| compound | space group | functional | κ_ph,a (300 K, r2SCAN BTE) [W/mK] | κ_L along b at room temperature (r2SCAN, phonon BTE) [W/mK] | lattice contribution to the c-axis thermal conductivity at room temperature from Boltzmann transport theory at the r2SCAN level [W/mK] | mean free path above which phonons carry half of the heat at room temperature (Boltzmann transport, r²SCAN) [nm] | direction-averaged phonon thermal conductivity of the isotopically pure crystal at room temperature from the Boltzmann transport equation with r2SCAN [W/mK] | τ_4ph⁻¹/τ_tot⁻¹ for heat-carrying modes (r2SCAN-BTE, T = 300 K) [%] |
|---|---|---|---|---|---|---|---|---|
| Cs5SiBiAs2 | Pnma, orthorhombic | r²SCAN | 0.18 | 0.29 | 0.17 | 3.2 | 0.22 | 17.6 |
| AgAuAs2Te2 | P-1, triclinic | r²SCAN+rVV10 | 2.72 | 1.36 | 2.49 | 35.7 | 2.30 | 15.3 |